First-principles data

compound & symmetry & method & remark & energy of mixing from TiNbMoCo and TiNbMoCu in the F-43m structure [meV/atom] \\
\hline
Ti$_{2}$Nb$_{2}$Mo$_{2}$CoCu & P$\bar{4}$m2 & HISS & doubtful: it includes the strain energy of another functional's geometry & -94.26 \\